ScI3 (space group No. 148) by r2SCAN+D3(BJ) => cell volume per atom 38.3 Å^3/atom